[linear response in r2SCAN] Sc2TiN3 (scandium titanium nitride) [P-3m1, No. 164], spin-orbit: if heavy: λ = 0.37
[r2SCAN+rVV10] GeTe [P6_3mc, No. 186]: formation energy per atom = 0.09 eV per atom [measured: GeTe (R3m): formation enthalpy = -33.4 kJ/mol (298 K)]
[r2SCAN+rVV10] AlVO4 (aluminum vanadium oxide) [R-3, No. 148], temperature: 300: κL along the highest-κ direction at 300 K (r2SCAN, BTE) = 14.22 W/mK, lattice contribution to the thermal conductivity at 300 K (directional average, single isotope per element, r2SCAN + BTE) = 10.66 W/mK, proportion of heat-carrying phonon scattering due to four-phonon interactions in an r2SCAN BTE calculation at 300 K = 7.9 %, Λ at κ_cum/κL = 0.5 (r2SCAN phonon BTE, 300 K) = 34.2 nm, BTE-calculated LTC along the a axis at 300 K using r2SCAN = 14.22 W/mK, BTE-calculated b-direction phonon thermal conductivity κph at 300 K in r2SCAN = 14.22 W/mK
[the Bethe-Salpeter equation for an X-ray absorption spectrum (on r2SCAN's bands)] LiBe5NOF12 [P1, No. 1]: BSE absorption cross-section at the first O K-edge peak = 8.55 Mb
[strained cells' levels (r2SCAN, without spin-orbit coupling)] LaNb3S6 (lanthanum niobium sulfide) [P6_322, No. 182], temperature: 900, bands: hse06, carriers: holes, doping: 19: hole deformation potential = 2.1 eV
[r2SCAN] Ba2Pd intermetallic [P-3m1, No. 164]: intermediate-to-maximum principal plasma frequency ratio = 1, flat-surface absorptance averaged over the solar spectrum = 53 %, visible light transmittance of a film 10 nm thick = 49 %, localized surface plasmon resonance quality factor −ε1/ε2 at 633 nm = 0.20, power reflection coefficient at 633 nm = 46 %, polarization contrast in reflectance at 633 nm = 7 points
[r2SCAN] LiAlSiTe4 [I-4, No. 82]: incompressibility = 24 GPa
[linear response in r2SCAN] Heusler ScPd2Al, spin-orbit: if heavy: electron-phonon mass enhancement parameter λ at the r2SCAN level, after any spin-orbit coupling correction = 0.51
[Boltzmann equation in r2SCAN, with Mn's mass set to 28] MnGe3O8 [Cmmm], temperature: 300, mass of: Mn, mass: 28.0: mean relative phonon linewidth at 300 K (BTE, r2SCAN, one element's mass changed) = 0.84 %, relative coherence contribution to the lattice thermal conductivity at 300 K (BTE, r2SCAN, one element's mass changed) = 1.20 %, relative weight of four-phonon processes in the scattering of heat-conducting phonons at 300 K after changing the mass of one atomic species (r2SCAN Boltzmann transport) = 2.7 %, κ-weighted median phonon MFP at 300 K with mass substitution on one element (Boltzmann transport, r2SCAN meta-GGA) = 75.6 nm
[r2SCAN] NbNOF6 [P-1, No. 2], (1 1 2) surface plane: ionization energy = 10.04 eV
[r2SCAN] LiGeTe2 [P-1], (012) surface (remark: perhaps lowered by a distortion): specific surface energy = 0.33 J/m2
[vdW-DF3-opt2] Nb2In2CS2 [R-3m]: average volume per atom = 18.9 A^3/atom
[HSE06 with independent particles, at long wavelengths] Al4GeSiTe2 [P3m1]: long-wavelength birefringence in the independent-particle approximation with HSE06 bands = 0.133, static refractive index (HSE06, independent-particle approximation) = 3.09
[r2SCAN] CsMoBr4 [P21/c]: formation energy per atom = -1.23 eV per atom
[r2SCAN] Na3HTe [Pm-3m]: calculated density = 3.12 g/cm^3, energy relative to the most stable decomposition products = -8 meV atom⁻¹, atomisation energy per atom = 2.37 eV per atom
[r2SCAN] ZnAl2GeAs4 [I-42m, No. 121]: calculated VBM–CBM gap = 1.20 eV
[r2SCAN+U] MgVO3 (magnesium vanadium oxide) [Cmcm, No. 63]: formation energy per atom = -2.75 eV per atom
[r2SCAN+U] Tl4TiSnO6 (thallium titanium tin oxide) [P2_1/m, No. 11]: calculated band-gap energy (incl. SOC) = 1.61 eV
[HSE06] RbKBaYSe3I [P21/m]: calculated VBM–CBM gap = 2.87 eV
[strained cells' levels (r2SCAN, without spin-orbit coupling)] Si41C39 [P-4], temperature: 900, bands: hse06, carriers: holes, doping: 19: hole deformation potential = 2.6 eV
[r2SCAN] Tc5Si3 (technetium silicide) [P4/mmm, No. 123]: highest magnetic moment on any atom = 0.90 Bohr magnetons, magnetization = 0.00 T, absolute spin polarisation at the Fermi level = 0.00 %, E(lowest non-FM order) − E(FM) = -32 meV per magnetic atom
[r2SCAN] GaAl3Se6 (gallium aluminum selenide) [P1, No. 1]: net magnetization = 0.00 μB per atom
[PBEsol] Mg3Ni20B6 [Fm-3m], (100) surface, no spin: specific surface energy = 2.55 J/m2
[r2SCAN] Lu5CN4 [P4/nmm]: net magnetization = 0.00 μB per atom